Ca5Pd2Bi (I4/mcm, #140) / DFT-r2SCAN / reflectance (450 nm): 39 % / reflectance (550 nm): 40 % / reflectance (633 nm): 42 % / reflectance (650 nm): 42 %
YAlS3 (Ama2, #40) / r2SCAN+rVV10 / nearest neighbours (Al–S): 2.21 Å / nearest neighbours (Y–S): 2.66 Å
beta-RbMnCl3·2H2O / r2SCAN+U shifted to the HSE06 gap / refractive index at long wavelengths: 1.64 / electronic permittivity: 2.68 / refractive index at 589 nm: 1.65 / birefringence at long wavelengths: 0.067 / birefringence at 589 nm: 0.071 / Abbe number: 48
Li2CuSb (F-43m) / DFT-r2SCAN / mean Bader basin volume (Li): 3.6 Å³ / mean Bader basin volume (Cu): 18.7 Å³ / mean Bader basin volume (Sb): 36.5 Å³